Calculated properties

compound, space group, system, method, remark, formation energy [eV]
trigonal SnPtS3Te, P3m1, "neutral tellurium vacancy (V_Te), pure-element reservoirs, 24-atom supercell", rev-vdW-DF2, -, -0.2
Hf6TiC5N2, Cm, "neutral Hf vacancy (site 1 of 6), 42-atom cell, from the pure elements", GGA-PBEsol, -, 8.3
monoclinic Fe2Hf3Si4, C2/m, "neutral iron vacancy (V_Fe), pure-element reservoirs, 36-atom supercell", GGA-PBEsol, -, 1.4
rhombohedral V2WTa2C5, R3m, "neutral carbon vacancy (Vac_C) (site 3 of 5), pure-element reservoirs, 40-atom supercell", r2SCAN+rVV10, "doubtful: the cells may differ in a second way, such as a distortion that only some of them made, so their differences needn't come from the stated change", 0.3
trigonal Ba2Au6Ge3, P31m, "neutral germanium antisite on the gold site (Ge_Au) (4-fold site), pure-element reservoirs, 33-atom supercell", HSE, doubtful: it includes the strain energy of another functional's geometry, 0.0
rhombohedral Au4InP10, R3m, "neutral phosphorus vacancy (V_P) (site 3 of 4), pure-element reservoirs, 30-atom supercell", HSE, doubtful: it includes the strain energy of another functional's geometry, 1.3
monoclinic YAg7Al5, C2, "neutral silver antisite on the aluminum site (Ag_Al) (site 2 of 3), pure-element reservoirs, 26-atom supercell", GGA-PBEsol, -, 0.3
trigonal Ga4PAs3, P3m1, "neutral arsenic vacancy (V_As) (site 1 of 6), pure-element reservoirs, 48-atom supercell", r²SCAN, doubtful, 3.7